1. BaAg2GaGe in P4/nmm: PET-OMAD-S (machine-learned potential) K0 60 GPa
2. orthorhombic MgCoCrS4 in No. 74, neutral sulfur-site vacancy (next to 2 Co, 1 Cr and 1 Mg), 28-atom supercell, referenced to the pure elements: PET-OMat-S (machine-learned potential) formation enthalpy 2.53 eV
3. tetragonal LiMgBN2 in No. 119, neutral native magnesium interstitial, simulation box of 45 atoms: hybrid DFT (HSE06) calculated widest gap in the density of states around EF 2.575 eV, calculated E_gap (HOMO-LUMO) 1.185 eV
4. ScCoC2, (100)-oriented film, ≈12-Å-thick layer: HISS density of states within about 0.2 eV of the Fermi energy 0.097 states/eV per atom
5. CaLaN4 in C2, Na substituting for Ca, 1 in 4: DFT (r2SCAN) unit-cell parameter a 6.499 angstrom, b-axis lattice constant 4.074 angstrom, lattice constant c 6.531 angstrom, average distance from the dopant site to its 10 nearest neighbors 2.662 angstrom, per-atom volume change ΔV/V0 0.592 %
6. CsYMnBr6 in P312, Ba substituting for Cs, 1 in 6: r2SCAN+rVV10 net magnetic moment of the simulation cell (spin only) 29 Bohr magnetons, highest spin moment of any atom 4.514 Bohr magnetons
7. tetragonal Ag4Al in No. 87, (101) surface plane, d_slab = 10.2 Å: DFT (r2SCAN) electron work function 4.17 eV
8. AgBrCl, neutral Br-on-Cl antisite in a sheet, 36-atom cell: DFT (r2SCAN) density of states within about 0.4 eV of the Fermi energy 0.769 states/eV per atom